4H-silicon carbide [P6$_3$mc, No. 186], vacancy-S pair ($\mathrm{V_{C}}$–$\mathrm{S_{C}}$), 4H polytype, charge +1, spin 1/2, on the hexagonal site of C and the quasi-cubic site of C, about Cs symmetry, nucleus: Si with 2 C at 2.01 Å, 1 Si at 2.33 Å and 1 S at 2.44 Å, 2.66 Å from the atom with the most spin by HSE (remark: the isotropic part lacks core polarization) => isotropic hyperfine constant a(²⁹Si) 63.3 MHz, silicon-29 dipolar hyperfine coupling constant (A∥ − A$_{iso}$)/2 -7.58 MHz